DFT results

Formula & Space group & System & measured & Theory & Remark & Surface energy per unit area [J/m²] \\
\hline
intermetallic Al$_3$Ni & Pm$\bar{3}$m & (111) facet, d$_{slab}$ = 13.3 Å & - & EAM (force field) & - & 1.26 \\
W2MoSi6 & C222 & (001) surface, 19.8 Å film & - & PET-MAD-S 1.6 (machine-learned potential) & - & 1.87 \\
orthorhombic NiGe & Pnma & (100) surface, 10.8 Å film & - & PET-OMat-S (machine-learned potential) & - & 1.63 \\
rutile titanium dioxide & P4$_2$/mnm & (100) facet, d$_{slab}$ = 4.6 Å & TiO2 (rutile, P42/mnm): mean surface energy = 2.2 J/m² (surface enthalpy) & PBE & doubtful: it includes the strain energy of another functional's geometry & 0.57 \\
intermetallic Cu$_5$Zn$_2$ & R$\bar{3}$m & (11$\bar{2}$0) facet, d$_{slab}$ = 3.9 Å & - & PET-OMat-S (machine-learned potential) & - & 1.45 \\
cadmium zinc telluride CdZnTe$_2$ & P3m1 & (11$\bar{2}$0) facet, d$_{slab}$ = 4.4 Å & - & PBEsol & - & 0.23 \\
Al2Ni & P-3m1 & (11-20) surface, 7.0 Å film & - & MACE-MPA-0 (machine-learned potential) & - & 1.28 \\
marcasite lithium superoxide & - & (001) facet, d$_{slab}$ = 5.3 Å & - & PBEsol & doubtful: it includes the strain energy of another functional's geometry & 0.26 \\
AuGa2 & Fm-3m & (111) surface, 10.7 Å film & - & PBE & - & 0.61 \\
SbVSe4 & Imma & (110) surface, 10.3 Å film & - & PBEsol & - & 0.21 \\
Pb$_2$TeS & P4/mmm & (110) facet, d$_{slab}$ = 9.5 Å & - & TPSS & doubtful: it includes the strain energy of another functional's geometry & 0.16 \\
intermetallic BaZn$_2$Ga$_2$ & P4/nmm & (100) facet, d$_{slab}$ = 6.8 Å & - & PET-OMat-S (machine-learned potential) & - & 0.62 \\
orthorhombic perovskite strontium zirconate & Pnma & (001) facet, d$_{slab}$ = 8.6 Å & - & PBEsol & - & 1.24 \\
CdZn$_2$SSe$_2$ & Cm & (010) facet, d$_{slab}$ = 6.1 Å & - & LDA & doubtful: it includes the strain energy of another functional's geometry & 0.60 \\
iridarsenite (IrAs2) & P21/c & (010) surface, 9.1 Å film & - & r²SCAN & - & 1.50 \\
RuNiSi2 & Pmn21 & (100) surface, 4.5 Å film & - & r²SCAN & - & 2.19 \\